## In₄CdZnO₈ (space group No. 216)
DFT-PBEsol results
polycrystalline shear wave velocity: 2.675 km s⁻¹
Debye temperature from elastic wave velocities: 375.4 K

## Al₈YLa₃ (space group No. 115)
PET-OMAD-S (machine-learned potential) results
polycrystalline shear wave velocity: 2.803 km s⁻¹
Debye temperature from elastic wave velocities: 335.8 K